Calculated properties

NiAg₂F₈ (P2₁/c, no. 14) / r2SCAN+U / average net Bader charge per Ag atom: 1.55 e / average net Bader charge per Ni atom: 1.57 e / average net Bader charge per F atom: -0.58 e
Ta2NbMo2 (C2/m) / r2SCAN / average net Bader charge per Ta atom: 0.31 e / average net Bader charge per Nb atom: 0.44 e / average net Bader charge per Mo atom: -0.53 e